Ni2GeAs2TeO12 in #149 | HSE | net magnetic moment μ: 0.00 μB/atom
B2 PdZn | r²SCAN | net magnetic moment μ: 0.00 μB/atom
VGe2 (vanadium digermanide) in #180 | r2SCAN+rVV10 | net magnetic moment μ: 0.13 μB/atom
CaSmAlSiO6 in R3 | r²SCAN (remark: 4f moments left out) | net magnetic moment μ: 0.00 μB/atom
Sr2LaSbS2 in #164 | r2SCAN+rVV10 | net magnetic moment μ: 0.00 μB/atom
Li2TbYTe4 in #8 | r2SCAN+rVV10 (remark: 4f moments left out) | net magnetic moment μ: 0.00 μB/atom
LiPb3SiS4Br3 in #173 | HSE | net magnetic moment μ: 0.00 μB/atom
ScSnF5·H2O in #8 | r2SCAN+rVV10 | net magnetic moment μ: 0.00 μB/atom
ThSiS4 in I-42d | GGA-PBEsol | net magnetic moment μ: 0.00 μB/atom
Ta6Au5C4 in P-3m1 | r²SCAN | net magnetic moment μ: 0.00 μB/atom
SrCaInTaO6 in #7 | r²SCAN | net magnetic moment μ: 0.00 μB/atom
WCo3Ni2 in #189 | r²SCAN (remark: the magnetic order is undecided) | net magnetic moment μ: 0.85 μB/atom
CdGa2SiP4 in #31 | r2SCAN+rVV10 | net magnetic moment μ: 0.00 μB/atom
HfIrGa5 in #123 | r²SCAN | net magnetic moment μ: 0.00 μB/atom
Ta36TlSi17C18 in #187 | r²SCAN | net magnetic moment μ: 0.00 μB/atom
Ba3O in #20 | r²SCAN (remark: the magnetic order is undecided) | net magnetic moment μ: 0.04 μB/atom
CuBe2AlS4 in #31 | r²SCAN | net magnetic moment μ: 0.00 μB/atom
TmAuS2 in Pnma | r²SCAN (remark: 4f moments left out) | net magnetic moment μ: 0.00 μB/atom
HgZn3S4 in P-43m | r2SCAN+rVV10 | net magnetic moment μ: 0.00 μB/atom
Li12UMo5O24 in #1 | HSE | net magnetic moment μ: 0.00 μB/atom
Na5InTe3 in #14 | r2SCAN+rVV10 | net magnetic moment μ: 0.00 μB/atom
NiV9O15 in #2 | r²SCAN (remark: the magnetic order is undecided) | net magnetic moment μ: 0.60 μB/atom
Mn6Ga2Al5Sn in #129 | r²SCAN | net magnetic moment μ: 0.00 μB/atom
HfAu in #129 | GGA-PBEsol | net magnetic moment μ: 0.00 μB/atom
Hf4TiTe4 in #87 | r²SCAN | net magnetic moment μ: 0.00 μB/atom
KSn2I4Br in #140 | r²SCAN | net magnetic moment μ: 0.00 μB/atom
NaY3Sc4Si3Te in #129 | r²SCAN (remark: the magnetic order is undecided) | net magnetic moment μ: 0.27 μB/atom
LiMgRhF6 in #102 | r²SCAN | net magnetic moment μ: 0.00 μB/atom
ZnSc2Se4 in #62 | r²SCAN | net magnetic moment μ: 0.00 μB/atom
CaCoB2 in #62 | r²SCAN | net magnetic moment μ: 0.25 μB/atom
Sr2C2O in #62 | r²SCAN | net magnetic moment μ: 0.00 μB/atom
ZrNi2Cu3 in #44 | r²SCAN | net magnetic moment μ: 0.00 μB/atom